Calculated properties

Ga3AsS3 (Cm) by r2SCAN => 11 component of the elastic stiffness tensor in Voigt notation 94.3 GPa, 12 component of the elastic stiffness tensor in Voigt notation 10.8 GPa, 13 component of the elastic stiffness tensor in Voigt notation 19.7 GPa, 22 component of the elastic stiffness tensor in Voigt notation 116 GPa, 23 component of the elastic stiffness tensor in Voigt notation 27.1 GPa, 33 component of the elastic stiffness tensor in Voigt notation 88.0 GPa
Ga$_2$Se$_2$S (Cc, No. 9), electrons as charge carriers by HSE06 + SOC => peak thermoelectric power factor per relaxation time at 600 K for a thermopower magnitude of 100 μV/K or more 5.2 ×10¹⁰ W/(m K² s), peak thermoelectric power factor per relaxation time at 900 K for a thermopower magnitude of 100 μV/K or more 11 ×10¹⁰ W/(m K² s)
β-CsBiS$_2$, at 300 K by r2SCAN+rVV10 => intragrain lattice thermal conductivity along a for a grain size of 100 nm 0.29 W/m·K, grain-interior phonon thermal conductivity parallel to b at 100 nm grain size 0.45 W/m·K, lattice thermal conductivity κ$_L$ of an individual 100 nm crystallite along the c axis 0.45 W/m·K
YGaI (P$\bar{3}$m1, No. 164) by r2SCAN + SOC (remark: The undoped crystal's own electrons and holes change the coefficient by 10 μV/K or more up to 10²¹ per cm³ at 300 K, up to 10²¹ at 600 K and up to 10²¹ at 900 K, and the second set's often at heavier doping and lower temperature too. Those values, of which some even have their sign reversed, hang on the overlap, and on giving electrons and holes the same relaxation time. r2SCAN can close a real gap. HSE06 gives these bands no gap) => ratio of a-axis electrical conductivity to relaxation time at 300 K without doping 43 ×10¹⁸ per Ω m s, ratio of a-axis electrical conductivity to relaxation time at 600 K without doping 48 ×10¹⁸ per Ω m s, ratio of a-axis electrical conductivity to relaxation time at 900 K without doping 54 ×10¹⁸ per Ω m s, c-axis electrical conductivity per relaxation time σ/τ of the undoped material at 300 K 10 ×10¹⁸ per Ω m s, c-axis electrical conductivity per relaxation time σ/τ of the undoped material at 600 K 8.3 ×10¹⁸ per Ω m s, c-axis electrical conductivity per relaxation time σ/τ of the undoped material at 900 K 6.8 ×10¹⁸ per Ω m s